With r2SCAN with spin–orbit coupling, we obtain for Cs₃BaMg₂Br₉ (P3̄m1, trigonal) a spin splitting of the valence band of 0.00 meV, a valence-band spin-splitting coefficient α of 0.00 eV Å, a conduction-band spin splitting of 0.00 meV and a coefficient α of the linear-in-k spin splitting in the conduction band of 0.00 eV Å.

With r2SCAN with spin–orbit coupling, we obtain for Mg₃H₅F (P2/m, monoclinic) a spin splitting of the valence band of 0.00 meV, a valence-band spin-splitting coefficient α of 0.00 eV Å, a conduction-band spin splitting of 0.00 meV and a coefficient α of the linear-in-k spin splitting in the conduction band of 0.00 eV Å.